1. Mg2GeSiO6 [Cc], +2.4% uniaxial strain along [010]: r2SCAN meta-GGA cell length a 10.19 Å, b 9.035 Å, unit cell dimension c 5.357 Å, density 3.572 g/cm³, ⟨dNN⟩ 1.743 Å, shortest center-to-vertex distance in the Si coordination polyhedron 1.611 Å
2. MgHgZnTe3 [P3m1]: DFT (PBE) conduction-band effective mass 0.05 m0
3. Os4GeSi3 [R3], ε_biax = +3% in the (11-20) plane: mBJ (remark: doubtful) conduction-band effective mass 1.24 m0
4. KZnLaH6 [P3m1]: DFT (PBEsol) direction-averaged hole mass mh (harmonic mean) 0.505 m0
5. MgIn2GeO6 [P-6m2], at 4 GPa: LAK calculated E_gap 0.7 eV
6. ZrSe2 [P42/nmc]: r2SCAN meta-GGA min. optical phonon freq. at Γ (imag. as negative) -48.37 cm⁻¹
7. Ti2Si3C5 [R3m]: TPSS (remark: doubtful: it includes the strain energy of another functional's geometry) enthalpy of formation -0.2 eV atom⁻¹
8. rutile ZnF2 [P42/mnm]: DFT (PBEsol) density 4.931 g/cm³, ⟨dNN⟩ 2.027 Å, cell length a 4.718 Å, unit cell dimension c 3.128 Å, mean distance d_avg of the 6 nearest atoms from the Zn site 2.035 Å [observed: density = 4.9 g/cm³ (tetragonal), a = 4.703, c = 3.133 Å (tetragonal)]
9. Hg2Zn6S7Se [P3m1], +2% biaxial strain in the (11-20) plane: DFT (PBE) direction-averaged hole mass mh (harmonic mean) 0.449 m0, strain energy per atom 5.516 meV per atom, average in-plane normal stress (+ tensile, − compressive) 2.182 GPa
10. SnCdO2 [P4mm]: optB88-vdW mean atomic volume 18 Å³ per atom
11. ScInAl2N4 [P4/mmm]: r2SCAN meta-GGA min. optical phonon freq. at Γ (imag. as negative) -47.77 cm⁻¹, one-third of the trace of the high-frequency dielectric tensor 6.812, n∞ (orientational average) 2.610
12. GeZr2O6 [C222]: DFT (PBEsol) calculated E_gap 4.6 eV
13. In2AlP2As [P3m1]: GFN1-xTB (tight binding) (remark: without LO-TO splitting) maximum zone-center phonon frequency (no LO-TO splitting) 409 cm⁻¹
14. Ru3Ir [Pmm2]: DFT (PBEsol) enthalpy of formation 0.0 eV atom⁻¹
15. HfZrTa2Te8 [P2/m], uniaxially strained by -2.4% along [010]: PBE+D3(BJ) mean atomic volume 26 Å³ per atom
16. CsCdIBr2 [P4/mmm]: r2SCAN meta-GGA density 4.770 g/cm³, ⟨dNN⟩ 3.061 Å, cell length a 5.591 Å, unit cell dimension c 5.924 Å, mean distance d_avg of the 6 nearest atoms from the Cd site 2.851 Å
17. GeSiO4 [C2], -4.5% strain along [001], no Poisson relaxation: DFT (PBE) ⟨dNN⟩ 1.650 Å, shortest center-to-vertex distance in the O coordination polyhedron 1.609 Å, maximum first-shell O–neighbour separation r_max 1.749 Å
18. Ti3Co3Ge2Si [P-6], at p = 8 GPa: DFT (PBEsol) mean atomic volume 13 Å³ per atom
19. Pd2Se3S [Pc], at p = 1 GPa: rev-vdW-DF2 average DOS within approximately ±0.4 eV of the Fermi level 0.310 states/eV per atom
20. Ta2WMoSe8 [P3m1]: r2SCAN meta-GGA (remark: doubtful: it includes the strain energy of another functional's geometry) enthalpy of formation -0.8 eV atom⁻¹
21. Pb5S3Se2 [R-3m], ε_biax = +4.5% in the (0001) plane: HSE06 hybrid DFT calculated E_gap 0.3 eV
22. Sr3Zr2RuO9 [P4/mmm]: MACE-MPA-0 (machine-learned potential) second-order elastic constant C44 63.72 GPa, Poisson's ratio νH in the Hill approximation 0.282, polycrystalline longitudinal sound velocity 6.920 km/s, shear sound speed (polycrystalline) 3.813 km/s, θD from elastic constants 523.1 K
23. indium orthoniobate (InNbO4) [P-4m2], at p = 6 GPa: DFT (PBE) calculated E_gap 2.0 eV
24. PdTeSe [P21/c], +0.8% uniaxial strain along [001]: DFT (PBE) average DOS within approximately ±0.4 eV of the Fermi level 0.570 states/eV per atom, strain energy per atom 0.120 meV per atom, uniaxial stress (tension positive) 0.243 GPa